Calculated properties

Calculations on Cs2Te5 (No. 12) with DFT-LDA yield an electron band mass of 0.29 m_0.

With DFT (r2SCAN), we obtain for Na4GaCl5 (No. 12) ((001) biaxial strain, ε = -2%) an electron band mass of 1.41 m_0.

Calculations on SrZrTeO6 (No. 149) with DFT (PBEsol) yield an electron band mass of 0.55 m_0.

With LMBJ, we obtain for InAlS2Se (No. 36) ((010) biaxial strain, ε = +1.5%) an electron band mass of 0.41 m_0.

Calculations on AsAuF6 (No. 225) with DFT (r2SCAN) yield an electron band mass of 0.51 m_0.

With SOGGA, we obtain for Li2InGaSe4 (No. 121) an electron band mass of 0.12 m_0.

With BEEF-vdW, we obtain for CsRbH2Cl4 (No. 97) (at p = 1 GPa) an electron band mass of 0.46 m_0.

Calculations on In2HfBr2I4 (C2/m) (-3% biaxial strain in the (100) plane) with DFT (r2SCAN) (remark: doubtful) yield an electron band mass of 0.99 m_0.

Calculations on H3PS4 (No. 8) with r²SCAN+D3(BJ) yield an electron band mass of 1.30 m_0.

Calculations on BeCdSi2As4 (No. 82) with DFT (r2SCAN) (remark: doubtful) yield an electron band mass of 0.26 m_0.

Calculations on C4Cl4S3 (P-1) (at 1 GPa) with r²SCAN+D3(BJ) (remark: doubtful) yield an electron band mass of 1.83 m_0.

Calculations on KTlO (C2/m) (-0.8% uniaxial strain along [100]) with vdW-DF yield an electron band mass of 0.41 m_0.